DFT results

| crystal | space group | system | lab value | method | remark | ionization potential (IP) [eV] |
|---|---|---|---|---|---|---|
| monoclinic LiCdI3 (lithium cadmium iodide) | C2/m | sheet, 2 layers | - | r2SCAN+D3(BJ) | - | 6.6 |
| Ba2AuSb (barium gold antimonide) | - | (110) film, about 12 Å thick (on the ordered crystal's own axes) | - | MS0 | - | 3.0 |
| orthorhombic BaS3 (barium sulfide) | Aea2 | (100)-oriented surface, 13.7 Å film | - | LDA | - | 4.5 |
| (010)-oriented orthorhombic ScAgTe2O8 surface | Cmmm | 10.7 Å film | - | HSEsol | - | 6.7 |
| monoclinic MgV2Cl6 (magnesium vanadium chloride) | C2/m | sheet, 2 layers | - | rVV10 | not the ground state | 4.9 |
| monoclinic KHfO3 (potassium hafnium oxide) | C2/c | (110)-oriented surface, 7.7 Å film | - | r2SCAN | - | 4.3 |
| rhombohedral KZn4P3 (potassium zinc phosphide) | R-3m | (11-20)-oriented surface, 8.0 Å film | - | PBEsol | - | 4.3 |
| tetragonal SnS (tin sulfide) | P4/nmm | (001)-oriented surface, 23.0 Å film | SnS (Pnma): ionisation energy 4.71 eV (single crystal, 300 K, XPS) | MVS | - | 4.4 |
| ScInS3 (scandium indium sulfide) | - | sheet | - | HSE12s | - | 7.2 |
| monoclinic Ca2ZrSnS6 (calcium zirconium tin sulfide) | P2_1/c | (010)-oriented surface, 3.5 Å film | - | PBEsol | - | 5.4 |
| orthorhombic CsAu2P (cesium gold phosphide) | Cmcm | (010)-oriented surface, 7.2 Å film | - | PBEsol | - | 3.3 |
| (010)-oriented orthorhombic Pb2CdSe2Te surface | Immm | 12.1 Å film | - | r2SCAN | - | 4.5 |
| Ag2CuInS4 | I-4 | (100) surface, 5.6 Å film | - | HSEsol | - | 6.1 |
| (010)-oriented monoclinic InGa4P4As surface | Cm | 3.9 Å film | - | HSE06 | - | 5.9 |
| (001)-oriented monoclinic Rb2ZrCl2I4 surface | C2/m | 6.4 Å film | - | HSE06 | - | 6.5 |
| tetragonal Cs2UO4 (cesium uranium oxide) | I4/mmm | (100)-oriented surface, 10.9 Å film | - | HSE06 | - | 4.2 |